Simulation summary

Au$_2$CuIn$_3$ (P3m1, No. 156)
functional: DFT-PBEsol
ΔE$_f$: 0.03 eV/atom

Ba2ZnSb2 (Ibam)
functional: PET-MAD-S 1.6+D3(BJ) (machine-learned potential)
ΔE$_f$: -1.10 eV/atom